DFT results

[TM] K2SrTa2O7 (I4/mmm), F substituting for O (site 1 of 3), 1 in 14 (remark: doubtful): net spin magnetisation per cell = 0.250 μ_B, maximum site-projected spin moment = 0.052 μ_B
[r2SCAN+SOC] (001)-oriented HfGe surface (No. 225), 5.4 Å slab: electronic DOS in a window of about ±0.2 eV centered on the Fermi energy = 0.332 states/eV per atom
[LDA] PtCaSi (No. 198), Sn_Si, 1/16 substitution (remark: doubtful: it includes the strain energy of another functional's geometry): substitutional energy = 1.1 eV
[PBEsol] (001)-oriented Zn₄Pt₂Sr surface (No. 136), 10.3 Å slab (remark: doubtful): WF = 3.9 eV
[HSE06] Ir₃PuB₂ (No. 191), Pd_Ir, 1/18 substitution (remark: doubtful: the cells may be in different spin or electronic states, so their differences needn't come from the stated change): electronic DOS in a window of about ±0.4 eV centered on the Fermi energy = 0.217 states/eV per atom, spin polarization P close to the Fermi level = 13.69 %, net spin magnetisation per cell = 30.95 μ_B, maximum site-projected spin moment = 4.853 μ_B
[HSE06] X1-La₂SiO₅, Ca_La (8-fold site), 1/8 substitution: lattice constant a = 9.166 Å, b-axis lattice constant = 7.828 Å, unit-cell edge length c = 6.937 Å, mean distance between the dopant and its 8 nearest neighbours = 2.510 Å, per-atom volume change ΔV/V0 = -0.016 %
[HSE06] Zn₂HgS₃ (No. 4): formation enthalpy = -0.7 eV per atom
[PET-OMat-S (machine-learned potential)] FeRuTaSc (No. 216): formation enthalpy = -0.4 eV per atom
[optB88-vdW] double perovskite ReZnBa₂O₆ (remark: doubtful: the moment doesn't fit the electron count, so bands are partly filled on this k-mesh): maximum site-projected spin moment = 0.698 μ_B
[r²SCAN] Sr4TaTi3O12 (Im-3m), neutral Ti-on-Sr antisite, 40-atom cell, from the pure elements: formation energy E_f = 6.1 eV
[PBEsol] delafossite CuAlO2 (R-3m), Tl substituting for Al, 1 in 16: substitutional energy = 7.8 eV
[r²SCAN] Ga2Al3N5 (C2/m) (remark: doubtful): hole effective mass mh* harmonically averaged over directions = 0.704 m_0